formula; symmetry; system; method; remark; result
HP-clinoenstatite MgSiO3; -; O-site C (4-fold site), 8.33% C; v2-sregTM; -; "M_tot per cell 2.006 Bohr magnetons; maximum site-projected spin moment 0.796 Bohr magnetons"
Pb3O4; P42/mbc; As substituting for O (site 2 of 2), 1 in 16; mBEEF; -; "M_tot per cell 0.999 Bohr magnetons; maximum site-projected spin moment 0.314 Bohr magnetons"
Ba2LaTaO6; #12; La-site Sr, 1 in 4; r²SCAN; -; "M_tot per cell 1 Bohr magnetons; maximum site-projected spin moment 0.068 Bohr magnetons"
cubic Gd2O3; -; Gd-site Cd (site 2 of 2), 1 in 16; r²SCAN; -; "M_tot per cell 104 Bohr magnetons; maximum site-projected spin moment 6.908 Bohr magnetons"
Hf3Zr2S9Se; #156; S-site Cl (site 7 of 9), 1 in 27; GGA-PBEsol; doubtful; "M_tot per cell 0.000 Bohr magnetons; maximum site-projected spin moment 0.000 Bohr magnetons"
BaNiGa2; #63; Ni-site Fe, 1 in 8; BEEF-vdW; doubtful; M_tot per cell 1.915 Bohr magnetons
WPt9Cu2; P4/mmm; Ni substituting for Cu, 1 in 8; r2SCAN+rVV10; doubtful; M_tot per cell 1.885 Bohr magnetons
BaSrGeSe4; #11; Ge-site Bi, 1 in 4; DFT-LDA; doubtful: the moment doesn't fit the electron count, so bands are partly filled on this k-mesh; "M_tot per cell 0.677 Bohr magnetons; maximum site-projected spin moment 0.076 Bohr magnetons"
Al2BiSbO8; #65; neutral missing Al atom, 24-atom cell; r2SCAN+rVV10; -; "M_tot per cell 3 Bohr magnetons; maximum site-projected spin moment 0.588 Bohr magnetons"
NaMn3O6; #12; O-site S (site 1 of 2), 1 in 18; GGA-PBEsol; -; "M_tot per cell 24 Bohr magnetons; maximum site-projected spin moment 2.351 Bohr magnetons"
AcBr2I; #63; neutral missing Br atom, 24-atom cell; r2SCAN+D3(BJ); -; "M_tot per cell 1 Bohr magnetons; maximum site-projected spin moment 0.099 Bohr magnetons"
CaMnF6; #225; Ca-site Sb, 1 in 4; vdW-DF2; -; "M_tot per cell 15 Bohr magnetons; maximum site-projected spin moment 3.576 Bohr magnetons"
InAl2PAs2; #156; Al-site Si (site 4 of 4), 1 in 16; HSE; doubtful; "M_tot per cell 0.500 Bohr magnetons; maximum site-projected spin moment 0.067 Bohr magnetons"
NiBi2O6; #136; O-site Cl (next to 1 Ni), 1 in 24; HSE; -; "M_tot per cell 8.006 Bohr magnetons; maximum site-projected spin moment 1.751 Bohr magnetons"
CuBS2; #122; B-site Se, 1 in 10; optB88-vdW; -; "M_tot per cell 1 Bohr magnetons; maximum site-projected spin moment 0.230 Bohr magnetons"
LiCaUF8; #82; F-site O (3-fold site), 6.25% O; r²SCAN; -; "M_tot per cell 1 Bohr magnetons; maximum site-projected spin moment 1.008 Bohr magnetons"
SrCuW2O8; #2; Sr-site Ba, 1 in 4; r2SCAN+rVV10; -; "M_tot per cell 4 Bohr magnetons; maximum site-projected spin moment 0.683 Bohr magnetons"
RbTlI2; R3m; Pb substituting for Tl, 1 in 7; EV93; -; "M_tot per cell 0.998 Bohr magnetons; maximum site-projected spin moment 0.305 Bohr magnetons"
sinoite (Si2N2O); -; Si-site Au, 1 in 16; optB86b-vdW; -; "M_tot per cell 1 Bohr magnetons; maximum site-projected spin moment 0.265 Bohr magnetons"
Mo2STe3; #187; neutral missing Mo atom (site 2 of 3), 36-atom cell; rVV10; doubtful; "M_tot per cell 0.316 Bohr magnetons; maximum site-projected spin moment 0.031 Bohr magnetons"
TiRuO3; #148; neutral missing Ru atom, 40-atom cell; r²SCAN; -; "M_tot per cell 2 Bohr magnetons; maximum site-projected spin moment 0.298 Bohr magnetons"
Mg2V2O7; #12; neutral missing O atom (4-fold site), 33-atom cell; SOGGA; -; "M_tot per cell 2 Bohr magnetons; maximum site-projected spin moment 0.753 Bohr magnetons"
chalcopyrite CuBSe2; I-42d; Ge substituting for Cu, 1 in 10; GGA-PBEsol; -; "M_tot per cell 0.926 Bohr magnetons; maximum site-projected spin moment 0.211 Bohr magnetons"
Cu2ZnSnSe4; I-42m; Rh substituting for Cu, 25% Rh; GGA-PBEsol; doubtful; "M_tot per cell 0.153 Bohr magnetons; maximum site-projected spin moment 0.072 Bohr magnetons"
CrPO5; #9; Cr-site Mo, 1 in 4; WC; -; "M_tot per cell 3.998 Bohr magnetons; maximum site-projected spin moment 1.733 Bohr magnetons"
SnSi9; #82; neutral missing Sn atom, 40-atom cell; mTASK; -; "M_tot per cell 2 Bohr magnetons; maximum site-projected spin moment 0.189 Bohr magnetons"
HfSiO4; #141; Hf-site Rh, 1 in 8; r²SCAN; -; "M_tot per cell 1 Bohr magnetons; maximum site-projected spin moment 0.553 Bohr magnetons"
delafossite AgInO2; -; In-site Fe, 25% Fe; r²SCAN; -; "M_tot per cell 5 Bohr magnetons; maximum site-projected spin moment 4.130 Bohr magnetons"
CuP2O4H4; #14; neutral H self-interstitial, 44-atom cell; r2SCAN+D3(BJ); -; "M_tot per cell 3 Bohr magnetons; maximum site-projected spin moment 0.706 Bohr magnetons"
In5Ga2P7; #160; Ga-site Ru (site 2 of 2), 1 in 6; r2SCAN+D3(BJ); -; "M_tot per cell 1 Bohr magnetons; maximum site-projected spin moment 0.476 Bohr magnetons"
stannite Cu2HgGeS4; #121; Hg-site As, 1 in 4; GGA-PBEsol; doubtful; "M_tot per cell 0.185 Bohr magnetons; maximum site-projected spin moment 0.051 Bohr magnetons"
AgFeS2; #122; Ag-site Pb, 1 in 16; TM; doubtful: the moment doesn't fit the electron count, so bands are partly filled on this k-mesh; "M_tot per cell 0.659 Bohr magnetons; maximum site-projected spin moment 3.249 Bohr magnetons"